First-principles data

With r²SCAN, we obtain for NaLi₂BrI₂ in I4/mmm (2 GPa) a lowest optical phonon at the zone centre (negative if imaginary) of 50.49 cm⁻¹, a mean electronic relative permittivity of 3.567, a long-wavelength refractive index (mean over directions) of 1.889 and a birefringence (extraordinary less ordinary index) of -0.021.

With PET-MAD-S 1.6 (machine-learned potential), we obtain for zinc tin selenide (Zn₂SnSe₄) in P4̄2m an elastic constant C44 of 35.86 GPa, a Poisson's ratio (Hill average) of 0.255, a longitudinal speed of sound in a polycrystal of 3.778 km/s, a transverse speed of sound in a polycrystal of 2.167 km/s and an elastic Debye temperature of 243.1 K.

Calculations on intermetallic SrYAu₂Zn₂ in C2/m with SG4 yield a density of states within about 0.4 eV of the Fermi level of 0.649 states/eV per atom.

With GGA-PBEsol, we obtain for cesium molybdenum chloride (Cs₂MoCl₅) in P4/mmm (remark: not the ground state; without LO-TO splitting) a highest zone-center phonon frequency of 293 cm-1.

With GGA-PBEsol, we obtain for LaYRhGe in Amm2 a formation energy of -0.8 eV/atom.

Calculations on intermetallic V₂MoIr in Fm3̄m with optB86b-vdW yield a Poisson's ratio (Hill average) of 0.310, a longitudinal speed of sound in a polycrystal of 5.997 km/s, a transverse speed of sound in a polycrystal of 3.145 km/s and an elastic Debye temperature of 435.9 K.

With GGA-PBEsol, we obtain for Sb₄O₇ in P1̄ a lowest optical phonon at the zone centre (negative if imaginary) of 51.11 cm⁻¹, a mean electronic relative permittivity of 5.558 and a long-wavelength refractive index (mean over directions) of 2.357.

Calculations on intermetallic HfRhCuAl in F4̄3m with DFT-LDA yield a density of states within about 0.2 eV of the Fermi level of 0.589 states/eV per atom and a mean Fermi velocity of 4.158 10⁵ m/s.

Calculations on intermetallic WZn₂Ga in P4/mmm with PET-OMat-S (machine-learned potential) yield a bulk modulus of 140 GPa.

With mBJ, we obtain for MgNiO2 in Pmmm a net magnetic moment of 0.0 μB/atom.

Calculations on L12 Pt₃Cd with r²SCAN-L yield a volume of 17 Å³/atom.

With r²SCAN, we obtain for Cd₄SSe₂Te in P4/mmm a volume of 24 Å³/atom.